Ir3Rh3Ti2 (space group #47) / r2SCAN / average DOS within approximately ±0.4 eV of the Fermi level: 0.754 states/eV per atom
MnFe4Ge3 (space group Im-3m) / TM / average DOS within approximately ±0.4 eV of the Fermi level: 0.504 states/eV per atom / degree of spin polarisation around EF: 72.40 % / maximum site-projected spin moment: 2.702 μ_B
Co2AlSi2 (space group #164), Sc_Al, substitution level 1/9 / r2SCAN / average DOS within approximately ±0.4 eV of the Fermi level: 0.337 states/eV per atom
tetragonal Cu3AsS4, Cd_As, substitution level 1/4 / r2SCAN+SOC / average DOS within approximately ±0.4 eV of the Fermi level: 0.433 states/eV per atom
Sr2IrCuO6 (space group I4/m) / HSE06 (remark: not the ground state) / average DOS within approximately ±0.4 eV of the Fermi level: 0.009 states/eV per atom / maximum site-projected spin moment: 1.446 μ_B
PtAg4 (space group #87) / r2SCAN+D3(BJ) / average DOS within approximately ±0.4 eV of the Fermi level: 0.262 states/eV per atom
Ti3AuC (space group #221) / r2SCAN+SOC / average DOS within approximately ±0.4 eV of the Fermi level: 0.592 states/eV per atom
La3Pt4Zn4 (space group #12) / PBEsol / average DOS within approximately ±0.4 eV of the Fermi level: 0.523 states/eV per atom